Computed values

adsorbate-free cubic-phase TaN(100) with structural distortion, surface Ta atom (bonded to 5 N, and to Cl and Mo of the adsorbate; 0.4 Å below the adsorbate-free surface's top heavy atom) beside intact adsorbed MoOCl4, 0.65 nm⁻² coverage by r²SCAN ΔSCF on r²SCAN+rVV10 geometries (remark: its lab check passed, but had no case like this; the thin slab distorts; the surface is metastable, as it has a lower form; partly dissociated, with a bond stretched by over 18%; the slab is probably too thin, so it may be 0.4 eV off; at best metastable, as a reacted form is lower) -> XPS chemical shift of Ta 4f7/2 from the substrate component 0.14 eV, Ta 4f7/2 CLS in the initial-state approximation, relative to the substrate peak 0.00 eV, ΔBE_final(Ta 4f7/2) vs. substrate peak 0.14 eV